Task: estimate the PBEsol result for β-SiZr ((010) biaxial strain, ε = +2%).
Answer: density of states within about 0.2 eV of the Fermi energy 0.302 states/eV per atom, E_strained − E_unstrained 14.14 meV/atom and average of the two in-plane principal stresses (tension taken as positive) 6.277 GPa

Task: estimate the HSE06 result for orthorhombic CuMo (space group Pmma) (in the unit cell of MoPt).
Answer: density of states within about 0.2 eV of the Fermi energy 0.564 states/eV per atom and ⟨vF⟩ 4.846 10⁵ m/s

Task: estimate the HSE06 result for tetragonal GaIr₂Ti (space group I4/mmm).
Answer: density of states within about 0.2 eV of the Fermi energy 0.194 states/eV per atom and ⟨vF⟩ 9.152 10⁵ m/s

Q: What does WC give for orthorhombic AuPt₂Zn (space group Pmm2) (in the unit cell of Pt₂CuZn)?
A: The density of states within about 0.2 eV of the Fermi energy is 0.420 states/eV per atom and the ⟨vF⟩ is 6.185 10⁵ m/s.

Q: What does BEEF-vdW give for ZrRuRhGa (space group F-43m) (+1.12% shear strain between [110] and [001])?
A: The density of states within about 0.2 eV of the Fermi energy is 0.108 states/eV per atom, the E_strained − E_unstrained is 0.519 meV/atom and the stress in shear is 0.967 GPa.

Task: estimate the PBEsol result for orthorhombic AlCuW (space group Imma).
Answer: density of states within about 0.2 eV of the Fermi energy 0.322 states/eV per atom, VRH shear modulus G 132.4 GPa, Hill Young's modulus EH 330.4 GPa, Drude plasma energy ħω_p averaged over directions 3.238 eV, ρ × λ (directional average) 21.64 10⁻¹⁶ Ω m² and polycrystalline Poisson's ratio ν (Hill average) 0.248

Task: estimate the AM05 result for orthorhombic N₃Sc₂Zr (space group Immm) (-0.5% uniaxial deformation along [010]).
Answer: density of states within about 0.2 eV of the Fermi energy 0.189 states/eV per atom

Task: estimate the MS2 result for tetragonal In₂SbTe (space group P4/mmm).
Answer: density of states within about 0.2 eV of the Fermi energy 0.362 states/eV per atom and ⟨vF⟩ 9.563 10⁵ m/s

Task: estimate the r2SCAN result for cubic Co₃NiRu₄ (space group Im-3m) (in the unit cell of Co₃NiMn₄).
Answer: density of states within about 0.2 eV of the Fermi energy 1.052 states/eV per atom, spin polarization near the Fermi level 20.29 % and highest spin moment of any atom 1.920 Bohr magnetons

Task: estimate the LDA (VWN) result for rhombohedral La₂NiSn (space group R3m).
Answer: density of states within about 0.2 eV of the Fermi energy 0.628 states/eV per atom and ⟨vF⟩ 3.038 10⁵ m/s

Task: estimate the HSE03 result for Cu2IrAg (space group P4/mmm).
Answer: density of states within about 0.2 eV of the Fermi energy 0.471 states/eV per atom

Task: estimate the PBEsol+SOC result for cubic AuHf₂Mo (space group Fm-3m).
Answer: density of states within about 0.2 eV of the Fermi energy 0.772 states/eV per atom and ⟨vF⟩ 4.073 10⁵ m/s

Task: estimate the r2SCAN result for tetragonal CaCo₂Ge₂ (space group I4/mmm).
Answer: density of states within about 0.2 eV of the Fermi energy 0.366 states/eV per atom

Q: What does HISS give for trigonal As₂Ga₃N₂Sb (space group P3m1) (remark: doubtful: this method may have relaxed the cell to another structure than the given one)?
A: The density of states within about 0.2 eV of the Fermi energy is 0.158 states/eV per atom.

Q: What does WC give for HfTiLi2 (space group P4mm) (on the lattice of HfTiAg2)?
A: The density of states within about 0.2 eV of the Fermi energy is 0.857 states/eV per atom and the ⟨vF⟩ is 3.052 10⁵ m/s.

Q: What does HSE06 give for tetragonal AlGePt₆ (space group I-42m)?
A: The density of states within about 0.2 eV of the Fermi energy is 0.400 states/eV per atom.